According to MS2, cadmium(II) telluride has a hole mass (harmonic mean over directions) of 0.190 m_e. Experimentally, it has a hole mass of 0.66 m_e (zincblende, 77 K). According to DFT (PBEsol), Fe3CoNi8 (Pmmm, no. 47) (biaxially strained by -1.2% in the (001) plane) has a net magnetic moment of 1.25 μB per atom.